Computed values

formula  space group  system  theory  remark  result
Sc2SSeTe  Pm  -  MVS  -  hole conductivity effective mass (directional harmonic mean) 0.439 m_e
BaF2  P63/mmc  at 8 GPa  DFT (r2SCAN)  -  hole conductivity effective mass (directional harmonic mean) 2.116 m_e; median optical transition energy E_med 13.98 eV
TeAsI  P21/m  +2.4% biaxial strain in the (100) plane, other dimensions held  rev-vdW-DF2  -  hole conductivity effective mass (directional harmonic mean) 0.559 m_e; energy difference ΔE with respect to the unstrained lattice 7.051 meV per atom; mean in-plane stress σ_∥ (positive = tensile) 1.394 GPa
MgCN2 (magnesium cyanamide)  R-3m  -  vdW-DF-cx  -  hole conductivity effective mass (directional harmonic mean) 1.213 m_e
Sr3Ga3Ge2TaO14  P321  +3% isotropic strain within the (0001) plane  hybrid DFT (HSE06)  doubtful  hole conductivity effective mass (directional harmonic mean) 2.956 m_e
monoclinic gallium(III) selenide  -  shear strain of +3.6% between the [100] and [010] directions  DFT (r2SCAN)  -  hole conductivity effective mass (directional harmonic mean) 0.403 m_e; energy difference ΔE with respect to the unstrained lattice 2.629 meV per atom; shear stress 0.924 GPa
potassium iron fluoride KFeF6  R-3  -  WC  doubtful  hole conductivity effective mass (directional harmonic mean) 4.861 m_e
BaSi7P10  P1  -  LMBJ  -  hole conductivity effective mass (directional harmonic mean) 1.327 m_e
actinium cadmium bismuth oxide AcCd2BiO6  R3  -1.2% isotropic strain within the (0001) plane  mBJ  -  hole conductivity effective mass (directional harmonic mean) 2.931 m_e
IrSeF  P3m1  -  DFT (LDA)  -  hole conductivity effective mass (directional harmonic mean) 0.473 m_e
rhombohedral sulfur  R-3  at 0.5 GPa  r2SCAN+D3(BJ)  -  hole conductivity effective mass (directional harmonic mean) 2.216 m_e
C22H24S2  P-1  at 2 GPa  optB88-vdW  doubtful  hole conductivity effective mass (directional harmonic mean) 2.455 m_e